* AgSe (F-43m, No. 216): G0W0@r2SCAN single-shot GW inelastic MFP of excited electrons at 5 eV 2.6 nm, hot-hole lifetime at 2 eV (G0W0) 1.3 fs, hot-hole inelastic mean free path λ_h at 2 eV from one-shot GW 0.7 nm
* CuS (F-43m): G0W0@r2SCAN single-shot GW inelastic MFP of excited electrons at 5 eV 4.6 nm, hot-hole lifetime at 2 eV (G0W0) 2.1 fs, hot-hole inelastic mean free path λ_h at 2 eV from one-shot GW 0.6 nm
* Sn4Sb (P-3m1, No. 164): G0W0@r2SCAN single-shot GW inelastic MFP of excited electrons at 5 eV 2.2 nm
* HfZrB4 (P6/mmm): G0W0@r2SCAN single-shot GW inelastic MFP of excited electrons at 5 eV 3.2 nm
* GaZn2Cu3 (P-3m1, No. 164): G0W0@r2SCAN single-shot GW inelastic MFP of excited electrons at 5 eV 5.8 nm, hot-hole lifetime at 2 eV (G0W0) 17.3 fs, hot-hole inelastic mean free path λ_h at 2 eV from one-shot GW 11.2 nm